Computed values

| Compound | Symmetry | Case | Functional | Result |
|---|---|---|---|---|
| YCo<sub>2</sub>In | Pmma | indium-site cadmium, 1 out of 8 | r2SCAN | a 4.975 Å; lattice constant b 4.003 Å; lattice constant c 7.277 Å; average distance from the dopant site to its 4 nearest neighbors 2.842 Å; ΔV/V (per-atom volumes) -0.157 % |
| In<sub>3</sub>Al<sub>3</sub>PAs<sub>5</sub> | Pm | arsenic-site silicon (site 3 of 5), 1 out of 10 | r2SCAN | a 7.112 Å; lattice constant b 4.121 Å; lattice constant c 10.25 Å; average distance from the dopant site to its 4 nearest neighbors 2.533 Å; ΔV/V (per-atom volumes) -0.270 % |
| Sn<sub>2</sub>AsTe | R3m | arsenic-site aluminum, 1 out of 7 | r2SCAN | a 4.149 Å; lattice constant c 22.92 Å; average distance from the dopant site to its 6 nearest neighbors 2.916 Å; ΔV/V (per-atom volumes) -2.016 % |
| Ir3CoSi2 | Pmc21 | - | r2SCAN | a 3.943 Å; lattice constant b 7.449 Å; lattice constant c 5.305 Å |
| Ca<sub>3</sub>ZnN | Pm-3m | - | r2SCAN | a 4.869 Å; crystal density 2.872 g/cm³; mean nearest-neighbour distance 2.636 Å; average bond length from Ca to its 2 closest atoms 2.434 Å |
| In<sub>2</sub>Al<sub>5</sub>Sb<sub>7</sub> | Imm2 | - | PBEsol | a 4.435 Å; lattice constant b 30.97 Å; lattice constant c 6.237 Å |
| Ca2SnTe3 | Immm | - | PBEsol | a 4.456 Å; lattice constant b 6.301 Å; lattice constant c 13.44 Å |
| Ti5Si | R32 | - | r2SCAN | a 5.033 Å; lattice constant c 13.27 Å; crystal density 4.578 g/cm³; mean nearest-neighbour distance 2.729 Å; shortest nearest-neighbor distance 2.674 Å |
| PdPbF<sub>6</sub> | R-3m | - | HSE06 | a 7.344 Å; lattice constant c 7.030 Å; crystal density 6.487 g/cm³; mean nearest-neighbour distance 2.009 Å; average bond length from Pb to its 12 closest atoms 2.758 Å |
| Al<sub>2</sub>SiTe | I-42d | aluminum-site gallium, 1 out of 16 | r2SCAN | a 5.961 Å; lattice constant c 11.89 Å; average distance from the dopant site to its 4 nearest neighbors 2.596 Å; ΔV/V (per-atom volumes) -0.101 % |
| Tl<sub>2</sub>WCl<sub>4</sub>Br<sub>2</sub> | C2/m | - | PBEsol | a 12.22 Å; lattice constant b 6.870 Å; lattice constant c 6.883 Å; crystal density 6.201 g/cm³; mean nearest-neighbour distance 2.606 Å; β angle of the conventional unit cell 124.0 degrees |
| In<sub>2</sub>GaP<sub>3</sub> | Pmm2 | - | PBEsol | a 4.046 Å; lattice constant b 12.16 Å; lattice constant c 5.737 Å |
| Ta<sub>12</sub>Ag<sub>2</sub>Ir<sub>13</sub> | Fmm2 | middle pair | r2SCAN | a 11.89 Å; lattice constant b 12.12 Å; lattice constant c 11.96 Å; shortest Ag–Ag distance 4.007 Å |
| ordered In<sub>0.25</sub>Ga<sub>0.75</sub>Te | P6<sub>3</sub>mc | gallium-site mercury (site 3 of 3), 1 out of 18 | r²SCAN+D3(BJ) | a 4.148 Å; lattice constant c 34.05 Å; average distance from the dopant site to its 4 nearest neighbors 2.754 Å; ΔV/V (per-atom volumes) -0.067 % |
| Y<sub>2</sub>Sc<sub>2</sub>In<sub>2</sub>O | I4/mmm | scandium-site tungsten, dopant: W, 25% | r2SCAN | a 4.381 Å; lattice constant c 15.88 Å; average distance from the dopant site to its 2 nearest neighbors 2.198 Å; ΔV/V (per-atom volumes) -3.109 % |
| Pd2Sn | Pnma | Ni substituting for Sn, 1 in 8 | PBEsol | a 5.601 Å; lattice constant b 4.217 Å; lattice constant c 8.129 Å; average distance from the dopant site to its 10 nearest neighbors 2.708 Å; ΔV/V (per-atom volumes) -2.625 % |